At the DFT-HSE06 level, the point defect Na_Y in Al5Y3O12 garnet (remark: this charge state isn't settled) shows a nearest-neighbour Na–O distance, charge state -2 of 2.39 Å and a Na off-site displacement, q = -2 of 0.00 Å.
At the DD-PBE0 level, fluorine substituting for oxygen in amorphous indium gallium zinc oxide (In:Ga:Zn = 2:3:1) (at an O site originally bonded to Ga at 1.87 Å, Ga at 1.93 Å, In at 2.18 Å, Fermi level at the conduction band minimum, against ½F2 and ½O2) (remark: a learned potential made the glass; not checked against measurements; one site in one model) shows a ΔE_f (charge +1) of -0.42 eV and a ΔE_f (charge -1) of 1.38 eV.
At the HSE06 on r2SCAN+rVV10 geometries level, antipolar orthorhombic (Pbca) ZrO2 with Ti on 6.25% of the cation sites (clamped to the polar phase's (111) plane at 0% biaxial strain, in its own lowest orientation, one quasi-random Zr30Ti2O64 cell) (remark: not checked against measurements) shows a shift of the highest occupied level from its position in the polar Pca2_1 film, using anion alignment of -0.10 eV and a CBM relative to the polar Pca21 film's CBM, anion-aligned of -0.16 eV.
According to B2GP-PLYP-D3(BJ)//ωB97X-D3(BJ), the gas-phase dissociative ionization e⁻ + TeMe2 → TeMe + CH3⁺ + 2 e⁻ (remark: not checked against measurements) has a thermochemical threshold at 0 K of 11.92 eV.
According to ωB97M-V/SMD//B3LYP-D4, the aqueous-phase hydrolysis of the Si-O linkage by water in the Si(OSiH3)2(OCH3)-OSiH3 cluster representing SiO2 (3 further explicit waters, in pure water, associative path) (remark: this method missed its lab check) has a gas-phase electronic energy component of the Gibbs free energy of activation at 25 °C of 11.3 kJ mol⁻¹, an implicit solvation contribution to the free energy barrier at 25 °C of 0.4 kJ mol⁻¹, a ZPE correction to the activation free energy at 25 °C of 14.9 kJ mol⁻¹, a thermal enthalpy correction to ΔG‡ (excluding ZPE) at 25 °C of -7.4 kJ mol⁻¹ and a contribution of the entropy of activation to ΔG‡ at 25 °C (−TΔS‡) of 65.2 kJ mol⁻¹.
At the DFT-PBEsol level, the band of the umbrella of SiH3 bonded to Si (one mode per cell) at the reacting site after the step Si2H6(g) → Si2H5* + H* (at neighbouring atoms of two dimers in one row (bare Ge and bare Ge)) on bare Ge(001) slab with the (2×1) reconstruction (2.6 nm² cell) (remark: not checked against measurements; the product may have lower forms) shows an infrared intensity per cell for polarization perpendicular to the surface of 0.9 km/mol.
According to transition-state theory on HSE06-D3(BJ)//r2SCAN+rVV10, the reaction O-H* + SiMe2(NMe2)2 → O-SiMe2(NMe2)* + HNMe2 (SiMe2(NMe2)2 = bis(dimethylamino)dimethylsilane) on amorphous Al2O3 surface with an OH density of 7.2 nm⁻² (1.11 nm² cell, gas at 10 Pa) (remark: r2SCAN+rVV10 missed its lab check on sticking probabilities; a higher saddle may lie on the way; one patch of a glass that a learned potential made; the slab has a lower form) has an Arrhenius activation energy E_a with the adsorbed state as initial state, T = 250 °C of 0.87 eV, a base-10 logarithm of the unimolecular rate constant from the adsorbed state in s⁻¹ at 250 °C of 3.3, a decadic logarithm of the reverse reaction rate constant, k in s⁻¹, at 250 °C of 11.5 and a log10 γ (γ = reaction probability per collision) at 250 °C of -5.7.
According to harmonic transition-state theory on RPBE//rev-vdW-DF2, loss of one I atom from adsorbed AlH2I to the surface, forming AlH2* and I*, on Al-terminated CuAl2(001) (θ phase) has a log10 k_fwd (s⁻¹) at 200 °C of 11.6, a log10 k_fwd (s⁻¹) at 300 °C of 11.8, a log10 k_fwd (s⁻¹) at 400 °C of 12.0, a log₁₀(k_−1/s⁻¹), reverse step, per site with θ = 1 for each reacting adsorbate, T = 300 °C of 11.4 and a reactive sticking coefficient at 300 °C (log10) of 0.0.
At the r2SCAN+rVV10//rev-vdW-DF2 level, the bond-breaking step that turns adsorbed SiH2F into adsorbed SiH2 plus fluorine adatom on Co/Si-terminated CoSi(100) (remark: not checked against measurements; the slab's lower magnetic state isn't used) shows a reaction energy at infinite separation of the adsorbed species of 0.30 eV.
According to DFT (LDA), the 16-formula-unit anatase TiO2 cell containing 1 substitutional Ga_Ti and 1 interstitial H_i (lowest arrangement found, stress-free, space group P1, the ideal anatase cell's axes a ≤ b, single domain at 0 K and fixed strain) (remark: the same calculation in r2SCAN+rVV10 missed its lab check) has a dielectric constant along b between fields of ±1 MV/cm of 48.6, a P_ind along b (E = 1 MV/cm, stiffer sense) of 4.20 μC/cm2, an energy-storage density W at E = 1 MV/cm (E ∥ b, stiffer polarity) of 2.09 J/cm³, an induced polarisation along the b axis at 1 MV/cm (softer polarity) of 4.23 μC/cm2 and an energy storage density at 1 MV/cm along b, in the softer direction of 2.11 J/cm³.
At the scalar-relativistic MP2 level, an isolated neutral Br–Lu atom pair (lowest electronic state found, relative to the separate atoms) (remark: not checked against measurements) shows a pair interaction energy at an interatomic distance of 0.35 Å of 8549.4 eV, a pair interaction energy at an interatomic distance of 0.6 Å of 1554.0 eV, a pair interaction energy at an interatomic distance of 0.7 Å of 858.9 eV, a pair interaction energy at an interatomic distance of 0.8 Å of 508.2 eV, a pair interaction energy at an interatomic distance of 0.9 Å of 315.5 eV and a pair interaction energy at an interatomic distance of 1 Å of 199.9 eV.
According to DFT-r2SCAN, a Zn atom (bonded to 4 O at 1.90 to 2.10 Å) in amorphous InGaZnO4 of low density (5.53 g/cm³) (defect-free, quenched sample 8) (remark: such values missed their lab check; a learned potential made the glass) has a ⁶⁷Zn NQCC (C_Q) of 24.7 MHz and a quadrupole asymmetry parameter η of 0.44.
At the PBE0-D3(BJ) level, the gas-phase reaction B(NCO)3 → B(NCO)2 + NCO shows a B-N bond distance to the departing ligand in the reactant complex of 1.424 Å, a summed Wiberg-Mayer bond order to the departing ligand of 1.06, a compliance-based force constant of the bond that breaks of 510 N/m, a sum of Bader atomic charges over the leaving ligand in the reactant of -0.78 e and a vertical electronic dissociation energy (unrelaxed fragments) of 573 kJ mol⁻¹.
At the transition-state theory on r2SCAN+rVV10 (no better than guessing on published processes) level, the initial uptake of MoOF4 after the inhibitor butanethiol (100 Pa; a full layer wherever it stays) on bare (100) face of TiN vs. amorphous SiO2 with 4.1 OH per nm² (precursor at 10 Pa) (remark: this method missed its lab check on sticking probabilities; first steps on ideal surfaces, not a film's selectivity; one patch of a glass that a learned potential made; the slab has a lower form; this approach missed its lab check on selectivity; uptake on TiN(100) is rough) shows a base-10 logarithm of the TiN(100)-to-SiO2 uptake rate ratio at 250 °C of -10.2, a base-10 logarithm of the TiN(100)-to-SiO2 uptake rate ratio at 400 °C of -8.3 and a base-10 logarithm of the TiN(100)-to-SiO2 uptake rate ratio at 550 °C of -7.1.
At the DFT-HSE06 level, ZrO2 (polar orthorhombic, Pca2_1) co-doped with Ga on 3.12% and Sc on 3.12% of cation sites, with charge-compensating vacancies on 1.56% of the O sublattice (stress-free, one quasi-random Zr30GaScO63 cell) (remark: not checked against measurements) shows a Hill-averaged bulk modulus of 200 GPa and a Hill shear modulus, G_H of 97 GPa.
At the DD-r2SCAN level, the Mg_Si–V_C center in 4H-SiC [P63mc] (on the hexagonal site of C and the quasi-cubic site of Si, net spin 0 μB at charge 0 and 1 μB at charge -1) shows a generalized coordinate change ΔQ, charge states 0/-1 of 1.38 amu^½ Å and a largest atomic displacement between the 0 and -1 charge states of 0.14 Å.
According to DD-RSH-CAM, the point defect P_Mg in B1 MgO (remark: the host's gap may be too wide) has an ε(3+/+) − E_v of 4.81 eV and an E_c − ε(3+/+) of 3.72 eV.
According to rev-vdW-DF2, H loss from SiH2I2* to form SiHI2* and H* on the Si-terminated (112) facet of tetragonal-phase MoSi2 already carrying 16.9 Si adatoms per nm² (1.24 nm² cell) (remark: this method missed its lab check on clean surfaces' barriers; the surface itself rearranges; the layer rearranges into a lower form than its reference; the layer has a lower arrangement that the search missed; counts from the reactant's rearranged layer; a lower path, on which other bonds change too, may exist) has an E_TS − E_IS, with the adsorbed reactant as initial state of 0.26 eV and a reverse activation energy relative to the separately adsorbed products of 1.64 eV.
At the r2SCAN on HSE06 geometries level, Al on Ti's site next to a vacancy of O in rutile TiO2 [P42/mnm] (charge +2, spin 1/2, about C1 symmetry, nucleus: O with 3 Ti at 1.89 to 2.01 Å, 2.8 Å from the atom with the most spin, mean of 2 alike) (remark: in a test radical the isotropic part was over 25% off the all-electron value) shows a ¹⁷O isotropic hyperfine coupling constant of -5.04 MHz and a ¹⁷O anisotropic hfi parameter (A∥ − a)/2 of -4.04 MHz.
According to r2SCAN+rVV10, the point defect Ag_In in ZB InAs (remark: this charge state isn't settled) has a QTAIM charge of the Ag atom with the defect in the 0 charge state of 0.11 e.
According to binary-encounter-Bethe (BEB) theory on Hartree-Fock orbitals with an ωB97M-V threshold, gaseous HfF2(NMe2)2 (name: bis(dimethylamido)difluorohafnium) (remark: not checked against measurements; Hartree-Fock's electronic state may differ from DFT's) has a Maxwellian EII rate coefficient at kT_e = 2 eV of 4.7e-16 m³/s, a Maxwellian EII rate coefficient at kT_e = 3 eV of 3.4e-15 m³/s, a Maxwellian EII rate coefficient at kT_e = 5 eV of 2.2e-14 m³/s and a Maxwellian EII rate coefficient at kT_e = 10 eV of 1.2e-13 m³/s.
At the binary-encounter-Bethe (BEB) theory on Hartree-Fock orbitals with an ωB97M-V threshold level, gaseous ZrEtCl3 (name: trichloro(ethyl)zirconium) (remark: not checked against measurements; Hartree-Fock's electronic state may differ from DFT's) shows a Maxwellian EII rate coefficient at kT_e = 2 eV of 2.8e-16 m³/s, a Maxwellian EII rate coefficient at kT_e = 3 eV of 2.8e-15 m³/s, a Maxwellian EII rate coefficient at kT_e = 5 eV of 2.1e-14 m³/s and a Maxwellian EII rate coefficient at kT_e = 10 eV of 1.2e-13 m³/s.
At the rev-vdW-DF2//r2SCAN+rVV10 level, the reaction Cl(g) → Cl(surface) on initially bare Ru(0001), after adsorbing 7.9 Cl per nm² (0.76 nm² cell) (remark: r2SCAN+rVV10 missed its lab check) shows a mean ΔE_rxn from zero up to this coverage of -3.65 eV.
According to rev-vdW-DF2, AlH(CH2CHCH2)* dissociation into AlH* and CH2CHCH2* on the Al/Ir-terminated IrAl(110) surface has an Al–C distance in the transition state, breaking bond of 2.92 Å, a magnitude of the imaginary frequency at the transition state in the rigid-slab approximation of 134 cm^-1, a net Bader charge on the adsorbate in the activated complex of 0.54 e and a ΔE_ZPE‡ for the forward reaction of -0.04 eV.
According to DFT-PBEsol, the fcc Cu(111) / 7 atomic planes of bcc Mo(110) / fcc Cu(111) junction (listed from the bottom up, matched at 10:8:10 surface cells, strained by up to 1.1%, each crystal's close-packed rows turned from the last one's by 6° then 6°, the two leads aligned) (remark: the same calculation in r2SCAN missed its lab check; an idealized interface) has a thermodynamic work of adhesion, Mo/upper Cu interface of 3.83 J/m^2.
According to r2SCAN+rVV10, CoCp(CO)2 adsorbed on bare Ir(111) (coverage 0.98 per nm², intact) (remark: partly dissociated, with a bond stretched by over 18%; at best metastable, as a reacted form is lower in r2SCAN+rVV10) has a net charge of the adsorbed species by Bader partitioning of -0.27 e and a Δφ upon adsorption of -1.00 eV.
According to unimolecular rate theory on ωB97M(2)//PBE0-D3(BJ), gaseous SiCl(CH3)3 (10 Pa in 100 Pa of N2) (remark: the same calculation in ωB97M-V missed its lab check on main-group rates; faster routes may be missing) has a log10(k_tot/s⁻¹) for one-step unimolecular decomposition at 100 °C of -30.2, a log10(k_tot/s⁻¹) for one-step unimolecular decomposition at 200 °C of -20.9, a log10(k_tot/s⁻¹) for one-step unimolecular decomposition at 300 °C of -14.8, a log10(k_tot/s⁻¹) for one-step unimolecular decomposition at 400 °C of -10.6 and a T_dec (total one-step unimolecular decomposition rate = 0.01 s⁻¹) of 710 °C.
According to HSE06 on r2SCAN geometries, an In atom (neighbours O at 2.08, 2.10, 2.19, 2.23, 2.25 and 2.30 Å; nearest metal Ga at 3.02 Å; 5.0 Å from the defect) at an O vacancy (charge +1; the missing O was bonded to 1 Ga and 2 Zn; nearest metals Zn at 1.7 Å, Ga at 1.7 Å, Zn at 2.3 Å, Zn at 2.6 Å and Ga at 3.3 Å) in a-In–Ga–Zn–O with cation ratio In:Ga:Zn = 1:3:6 (remark: a learned potential made the glass; this form is never the stable one in HSE06) has an integrated s spin density within the atom's PAW sphere of 0.001 electrons, a p contribution to the atom's net spin in its projector augmented-wave (PAW) sphere of 0.001 electrons and a d-projected spin population within the atomic PAW sphere of 0.000 electrons.
According to BEEF-vdW on rev-vdW-DF2 geometries, an ordered monolayer of the phosphonic acid C18H39O3P (R-PO(OH)2 → RPO3H* + H*, R = octadecyl, H* on a surface anion) on pristine m-HfO2(-111) (remark: this kind of calculation missed its lab check; at one density or more, a proton has passed between the heads, so the equation gives their average form; at one density or more, protons moved, so the layer isn't quite the equation's product) has a preferred areal density based on per-molecule energy (2.29 versus 4.58) of 2.29 molecules/nm².
According to RPBE on rescaled r2SCAN geometries, the neutral point defect v_V in VN [P-6m2] (removed V referred to the pure element) (remark: not checked against measurements) has a defect formation enthalpy ΔH_f of 4.02 eV.
At the ωB97M-V//ωB97X-D3(BJ) level, the removal of one oxygen atom from an isolated ReO2F2 molecule to leave ReOF2 (remark: not checked against measurements) shows a D_0 of 5.45 eV.
At the PBE0-D3(BJ) level, the gas-phase reaction AlCl2(OMe) → AlHCl2 + HCHO (remark: not checked against measurements; the saddle lies below the separated products) shows a single-step enthalpy barrier at 298 K of 179.8 kJ mol⁻¹ and a S_TS − S_reactants at 298 K and 1 bar, single step of -9 J/(mol K).